Q: What does RPBE at r2SCAN's lattice give for Si replacing In neighboring a missing Ga atom (Si_In–v_Ga) in CuAu-type In₀.₅Ga₀.₅As (In and Ga in alternate (001) planes (the real alloy is mostly random), charge -2, C1 symmetry, local vibrational mode: the 2nd highest of 3)?
A: The harmonic frequency calculated in the 64-atom host supercell with one k-point is 344 1/cm.

Task: estimate the ωB97M-V/SMD//B3LYP-D4 result for the intermediate in the aqueous cleavage of the Si-H bond of SiH2(GeH3)-H (a cluster model of SiGe) by F⁻ with NH4⁺ (3 further explicit waters, etchant at 1 mol/L, its parts already together, associative path; at this point: adduct).
Answer: WBI(Si–H_leaving) 0.90, central Si atomic charge (IAO) 0.72 e, net atomic charge of the leaving H from IAO population analysis -0.19 e and Si-F WBO (newly formed bond) 0.33

Task: estimate the hybrid DFT (HSE06) result for Ti replacing Mg (Ti_Mg) in magnesia (total spin moment of 1 μB in the +1 charge state and 2 μB in the 0 charge state) (remark: the carrier changes its orbital on the way; from an extrapolated curve; such barriers missed their lab check, and real ones can be far lower).
Answer: classical electron trapping barrier from configuration-coordinate potential energy curves, defect charge +1 before capture 0.01 eV

Q: What does DFT (PBEsol) give for the band of the W-Cl stretch of Cl bonded to Rh and W (mixed with the Rh-Cl stretch of Cl bonded to Rh and W; one mode per cell) at the reacting site after the step WCl5 → WCl4* + Cl* on bare Rh(111) (1.0 nm² cell) (remark: such values missed their lab check in r2SCAN+rVV10; the product may have lower forms)?
A: The ω_harm is 307 1/cm.

Task: estimate the hybrid DFT (HSE06) result for Ti on Hf's site next to a vacancy of O in HfSiO4 (space group I41/amd) (charge -2, spin 1, about Cs symmetry, nucleus: O with 1 Si at 1.69 Å and 2 Hf at 2.14 to 2.22 Å, 3.97 Å from the atom with the most spin).
Answer: isotropic ¹⁷O HFCC 3.97 MHz, anisotropic part b of the ¹⁷O hyperfine interaction (A∥ = a_iso + 2b) -0.20 MHz, ¹⁷O NQCC -2.68 MHz, η 0.82, spin-up minus spin-down electron count in the atom's Voronoi cell -0.001 electrons and spin-up minus spin-down s occupation in the atom's PAW sphere -0.001 electrons

Task: estimate the LC-ωPBE-D3(BJ)/SMD//B3LYP-D4 with no outer waters result for the aqueous equilibrium [In(H2PO4)2(H2O)4]⁺ + H2PO4⁻ ⇌ [In(H2PO4)3(H2O)3] + H2O (ligand, in any protonation state: phosphate) (remark: the same calculation in ωB97M-V/SMD missed its lab check; the method's mean absolute error on like measurements is 10.4 log units).
Answer: log10 K_assoc at T = 25 °C 10.1

Task: estimate the rev-vdW-DF2 result for the IrCl₃* → IrCl₂* + Cl* step on IrSi(011) with Si termination, axes b < a < c, and 8.3 I per nm² preadsorbed (surface cell area 1.57 nm²) (remark: this method missed its lab check on clean surfaces' barriers; the layer rearranges into a higher form than its reference, and a lower one may exist; any barrier to entering the layer is left out; only an estimate, as no saddle converged).
Answer: energy of the activated complex relative to the reactant in the gas phase -2.43 eV

Task: estimate the r2SCAN with semicore states result for an O atom (bonded to 2 In and 1 Ga at 1.81 to 2.17 Å) in amorphous InGaZnO₄ quenched at 3 K/ps (sample 6, generated by quenching, no defect introduced) (remark: such values missed their lab check; a learned potential made the glass).
Answer: C_Q(¹⁷O) 4.02 MHz

Task: estimate the RPBE//rev-vdW-DF2 result for SiHCl₃* → SiCl₃* + H* on Si-terminated C54-TiSi₂(111) with preadsorbed CH₃ at 8.8 nm⁻² (surface cell area 1.36 nm²) (remark: the surface itself rearranges; the barrier may be too high, as the path starts above the reactants' lowest state; the layer rearranges into a higher form than its reference, and a lower one may exist; may include a further rebuilding of the surface; a lower path, on which other bonds change too, may exist; the barrier may be too low, as DFT didn't follow the whole path; the reactant is unbound in this method, so this means little).
Answer: barrier height from the adsorbed reactant to the transition state 1.94 eV

Task: estimate the DFT (r2SCAN) result for a Ga atom (bonded to 6 O; to 5 O without the defect; 2.80 Å from the defect) at interstitial H (charge -1; as a hydroxyl; nearest metals Zn at 2.5 Å, Ga at 2.5 Å, Ga at 2.6 Å, Ga at 2.6 Å and Ga at 2.8 Å) in amorphous gallium zinc oxide with an atomic Ga:Zn ratio of 5:1 (remark: not checked against measurements; a learned potential made the glass; metals trap two of the electrons; without the cell's charged background, about 0.2 eV higher per unit of positive charge; with the core hole its sign may differ).
Answer: initial-state Ga 1s core-level shift (CLS) from the mean Ga binding energy in the defect-free film -0.39 eV and initial-state ΔBE(Ga 1s) vs. the same atom without the defect -0.43 eV

Task: estimate the detailed balance with unit sticking on rev-vdW-DF2 result for AlH2Cp adsorbed on Al/Cu-terminated θ-CuAl2(101) (remark: this method missed its lab check on binding energies).
Answer: log10 of the rate constant for desorption in s⁻¹ at 200 °C 1.6, log10 of the rate constant for desorption in s⁻¹ at 300 °C 4.3 and log10 of the rate constant for desorption in s⁻¹ at 400 °C 6.2

Task: estimate the RPBE//rev-vdW-DF2 result for the reaction SiCl2F* → SiClF* + Cl* on Mo/Si-terminated tetragonal MoSi2(110) (remark: not checked against measurements).
Answer: ΔE_rxn (species adsorbed separately) -0.24 eV

Task: estimate the r2SCAN + harmonic transition-state theory result for a Si dangling bond back-bonded to three O atoms near the interface of SiO₂ on Si₀.₇₅Ge₀.₂₅(110) strained to Si (4.3 Å into the amorphous SiO2 from interface 2, total charge 0, reaction: Si-H + HF → Si-F + H2) (remark: one path at one site in one model; the products have a lower arrangement; only H's modes are counted; no tunnelling; not checked against measurements).
Answer: KIE (k_H/k_D) of the reverse reaction at 125 °C 1.6 and KIE (k_H/k_D) of the reverse reaction at 400 °C 1.8

Task: estimate the HISS result for Te replacing O (Te_O) in α-aluminium oxide (total spin moment of 0 μB in the +4 charge state and 1 μB in the +3 charge state) (remark: it has rearranged away from the named sites; one charge is never the lowest (negative U); an unsure charge correction; such values missed their lab check).
Answer: vertical photoluminescence energy for electron capture at charge +4 3.65 eV, vertical defect-to-conduction-band transition energy, initial charge +3 7.05 eV, vertical luminescence energy for valence-band hole capture, initial defect charge +3 2.40 eV and vertical hole photoionization energy of the defect in charge state +4 5.80 eV

Q: What does transition-state theory on RPBE with r2SCAN+rVV10's prefactor give for one adsorbed Mg atom on an Ag(111) substrate (remark: the same calculation in r2SCAN+rVV10 missed its lab check on barriers; only a scale, as the barrier is under 3 kT)?
A: The single-path hopping rate in the most favorable direction at 25 °C is 5.8e+11 s⁻¹, the single-path hopping rate in the most favorable direction at 100 °C is 7.4e+11 s⁻¹, the single-path hopping rate in the most favorable direction at 250 °C is 9.9e+11 s⁻¹ and the single-path hopping rate in the most favorable direction at 400 °C is 1.2e+12 s⁻¹.

Q: What does ωB97X-D3(BJ) give for gas-phase ligand exchange between RhF₆ and TiCl₄ to form RhClF₅ and TiCl₃F?
A: The distance between the Rh and F atoms of the reacting bond in the first reactant is 1.81 Å, the Mayer's bond order for the reacting rhodium-fluorine bond in the first-listed reactant is 0.90, the Hirshfeld charge of Rh in the first reactant is 1.05 e, the length of the reacting Ti–Cl bond in the second reactant is 2.16 Å, the Mayer bond order of the reacting Ti-Cl bond in the second reactant is 1.20 and the Hirshfeld atomic charge q(Ti) in the second reactant is 0.42 e.